Relaxed structures from a DFT study of one H2O molecule on free-standing graphene with a four-atom hole (one C and its three neighbours)

They can include metastable forms, forms that only their symmetry keeps from distorting, and reference structures, such as a clean host or a free molecule. Many lattices were held, and may come from another functional. Learned potentials proposed many of the starting structures, and made any amorphous part.

A sheet (68 C, 2 H and 1 O atoms, net moment 1 μB), relaxed in r2SCAN+rVV10:
71
Lattice="14.7365 0 0 -7.3683 12.7622 0 0 0 14" pbc="T T F"
C 2.085 1.196 5.07
C 12.648 1.198 5.073
C 4.807 1.381 5.069
C 7.37 1.405 5.071
C 9.932 1.382 5.073
C 3.5 2.009 5.072
C 11.241 2.01 5.073
C -0.871 2.072 5.073
C 0.872 2.069 5.074
C 6.094 2.099 5.072
C 8.644 2.101 5.073
C -1.162 3.483 5.074
C 1.167 3.486 5.075
C 3.61 3.455 5.075
C 6.121 3.523 5.075
C 8.618 3.524 5.074
C 11.131 3.457 5.074
C -2.406 4.195 5.074
C 2.41 4.194 5.076
C 4.877 4.212 5.075
C 7.37 4.244 5.075
C 9.864 4.213 5.074
C 0.005 4.274 5.075
C -2.444 5.639 5.073
C 2.449 5.64 5.076
C 0.003 5.668 5.075
C 4.913 5.663 5.076
C 7.371 5.687 5.075
C 9.829 5.664 5.074
C -3.679 6.373 5.072
C -1.229 6.369 5.073
C 1.237 6.369 5.075
C 3.685 6.372 5.076
C 6.152 6.42 5.076
C 8.59 6.422 5.075
C -3.695 7.809 5.069
C -1.228 7.785 5.071
C 1.236 7.786 5.074
C 3.702 7.809 5.075
C 6.174 7.896 5.075
C 8.569 7.896 5.074
C -2.455 8.495 5.067
C 0.005 8.497 5.071
C 2.463 8.494 5.074
C -4.927 8.566 5.069
C 4.934 8.565 5.075
C 7.372 8.714 5.074
C -2.445 9.912 5.061
C 0.005 9.921 5.069
C 2.455 9.914 5.073
C -4.918 9.997 5.063
C 4.926 9.996 5.075
C 7.37 10.345 5.073
C -3.653 10.609 5.054
C -1.223 10.629 5.064
C 1.231 10.63 5.071
C 3.663 10.61 5.074
C -5.993 10.966 5.068
C 6.007 10.958 5.074
C -3.755 12.01 5.053
C -1.25 12.045 5.064
C 1.255 12.047 5.07
C 3.763 12.015 5.073
C -5.134 12.456 5.065
C 5.13 12.47 5.073
C -2.521 12.733 5.061
C 0.003 12.749 5.069
C 2.525 12.736 5.072
H -4.703 12.031 7.437
O -4.128 11.749 8.162
H -4.688 11.765 8.947

A sheet (68 C, 2 H and 1 O atoms, net moment 1 μB), relaxed in r2SCAN+rVV10:
71
Lattice="14.7365 0 0 -7.3683 12.7622 0 0 0 14" pbc="T T F"
C 2.092 1.204 5.664
C 12.654 1.205 5.663
C 4.81 1.391 5.665
C 7.373 1.415 5.665
C 9.936 1.391 5.665
C 3.502 2.018 5.665
C 11.244 2.019 5.665
C -0.865 2.08 5.665
C 0.872 2.079 5.666
C 6.098 2.109 5.665
C 8.648 2.11 5.665
C -1.159 3.494 5.667
C 1.168 3.496 5.668
C 3.612 3.465 5.666
C 6.124 3.533 5.665
C 8.622 3.533 5.665
C 11.134 3.466 5.665
C -2.402 4.205 5.667
C 2.412 4.204 5.668
C 4.879 4.221 5.666
C 9.867 4.222 5.665
C 0.006 4.284 5.668
C 7.373 4.254 5.665
C -2.441 5.649 5.667
C 2.451 5.65 5.668
C 0.005 5.678 5.668
C 4.914 5.673 5.666
C 7.373 5.696 5.665
C 9.832 5.673 5.665
C -3.676 6.382 5.666
C -1.227 6.379 5.667
C 1.238 6.379 5.668
C 3.687 6.382 5.667
C 6.154 6.43 5.666
C 8.592 6.43 5.665
C -3.694 7.818 5.665
C -1.227 7.795 5.667
C 1.237 7.796 5.668
C 3.703 7.818 5.668
C 6.175 7.905 5.666
C 8.571 7.905 5.665
C -2.454 8.504 5.666
C 0.006 8.507 5.668
C 2.465 8.504 5.668
C -4.926 8.574 5.664
C 4.936 8.575 5.668
C 7.374 8.724 5.665
C -2.444 9.922 5.665
C 0.006 9.931 5.667
C 2.456 9.923 5.668
C -4.918 10.005 5.663
C 4.927 10.006 5.668
C 7.374 10.352 5.664
C -3.652 10.619 5.664
C -1.221 10.639 5.666
C 1.232 10.639 5.668
C 3.664 10.619 5.668
C -5.994 10.969 5.663
C 6.006 10.971 5.666
C -3.754 12.023 5.663
C 3.765 12.023 5.668
C -1.247 12.056 5.665
C 1.258 12.055 5.667
C -5.127 12.472 5.664
C 5.137 12.475 5.666
C -2.518 12.744 5.664
C 2.528 12.744 5.667
C 0.005 12.759 5.666
H 0.034 0.888 7.898
H 6.579 12.368 7.885
O 14.687 0.032 8.337

A sheet (68 C, 2 H and 1 O atoms, net moment 1 μB), relaxed in r2SCAN+rVV10:
71
Lattice="14.7365 0 0 -7.3683 12.7622 0 0 0 14" pbc="T T F"
O 14.662 0.014 5.661
H 0.067 0.881 6.067
H 6.534 12.416 6.136
C 2.096 1.204 8.336
C 12.659 1.205 8.339
C 4.814 1.391 8.336
C 7.378 1.415 8.336
C 9.94 1.391 8.336
C 3.506 2.018 8.335
C 11.249 2.019 8.337
C -0.86 2.08 8.336
C 0.876 2.079 8.334
C 6.102 2.109 8.336
C 8.652 2.11 8.336
C -1.155 3.494 8.334
C 1.173 3.496 8.332
C 3.616 3.465 8.334
C 6.129 3.533 8.336
C 8.626 3.533 8.337
C 11.138 3.466 8.336
C -2.398 4.205 8.335
C 2.417 4.204 8.333
C 4.883 4.222 8.335
C 9.871 4.222 8.337
C 0.01 4.284 8.333
C 7.378 4.254 8.336
C -2.437 5.649 8.335
C 2.456 5.65 8.333
C 0.009 5.678 8.333
C 4.919 5.673 8.334
C 7.377 5.696 8.336
C 9.836 5.673 8.336
C -3.672 6.382 8.336
C -1.223 6.379 8.334
C 1.243 6.379 8.333
C 3.692 6.382 8.334
C 6.158 6.43 8.335
C 8.597 6.431 8.336
C -3.689 7.818 8.336
C -1.222 7.795 8.334
C 1.242 7.796 8.333
C 3.708 7.818 8.333
C 6.18 7.905 8.335
C 8.575 7.905 8.336
C -2.449 8.504 8.335
C 0.01 8.507 8.334
C 2.469 8.504 8.333
C -4.921 8.575 8.336
C 4.94 8.575 8.334
C 7.378 8.724 8.336
C -2.44 9.922 8.335
C 0.011 9.931 8.334
C 2.46 9.923 8.333
C -4.914 10.005 8.337
C 4.931 10.006 8.334
C 7.378 10.352 8.336
C -3.648 10.619 8.336
C -1.217 10.639 8.335
C 1.237 10.639 8.333
C 3.668 10.619 8.334
C -5.99 10.969 8.337
C 6.011 10.971 8.336
C -3.749 12.023 8.336
C 3.769 12.023 8.333
C -1.243 12.056 8.335
C 1.262 12.056 8.334
C -5.123 12.472 8.336
C 5.141 12.475 8.335
C -2.514 12.744 8.336
C 2.532 12.744 8.334
C 0.01 12.759 8.335
